First-principles data

CuHfSi2 (space group P4/nmm), (113) facet / r²SCAN / γ_surf 1.73 J/m²
BeZnTe2 (space group I-42d), (110) facet / r²SCAN+rVV10 / γ_surf 0.50 J/m²
8H-SiC, (11-21) facet / r²SCAN (remark: may be polar) / γ_surf 3.39 J/m²; vs expt.: SiC (phase not stated): mean surface energy = 2.8 J/m² (ceramic)
HgBa2S3 (space group Pnma), (001) facet / r²SCAN / γ_surf 0.42 J/m²
Co8MnTi2Hf (space group R3m), (01-15) facet / r²SCAN / γ_surf 2.62 J/m²
ZrPbO4 (space group P2/c), (110) facet / r²SCAN / γ_surf 1.16 J/m²
CuPd3Ca2 (space group R-3m), (01-15) facet / r²SCAN / γ_surf 1.18 J/m²
In5Mg7 (space group C2/m), (20-1) facet / r²SCAN / γ_surf 0.58 J/m²
ZnInAsTe (space group R3m), (01-18) surface / r²SCAN+rVV10 / γ_surf 0.58 J/m²
Cr2Se3 (space group P-31c), (2-1-12) facet / r²SCAN / γ_surf 0.67 J/m²
Ru7Mo (space group P-6m2), (0001) facet / r²SCAN / γ_surf 2.73 J/m²
SrSc2F8 (space group I-42m), (103) surface / r²SCAN / γ_surf 0.57 J/m²
K2MnO3 (space group Cmcm), (201) surface / r²SCAN+U / γ_surf 0.55 J/m²
Rh3Ru2FeSc2B2 (space group Pbam), (101) facet / r²SCAN / γ_surf 2.57 J/m²
Co2CaGeN (space group Cmcm), (112) facet / r²SCAN / γ_surf 1.29 J/m²
Pd3S8 (space group R-3), (3-1-21) surface / r²SCAN / γ_surf 0.44 J/m²